DFT results

According to DFT-PBEsol, Ag2O in Cmcm has a maximum zone-centre phonon frequency ω<sub>max</sub> of the modelled cell of 490.4 cm⁻¹. According to DFT (LDA), TaAu<sub>5</sub> in Cmmm, no. 65 has a D(E) averaged from about 0.2 eV below to about 0.2 eV above E<sub>F</sub> of 0.719 states/eV per atom. According to hybrid DFT (HSE06), GaAl<sub>3</sub>N<sub>3</sub>P in Amm2, no. 38 has a theoretical bandgap energy of 0.4 eV. According to hybrid DFT (HSE06), Mg2GeZnO4 in Pmm2 has a theoretical bandgap energy of 2.4 eV.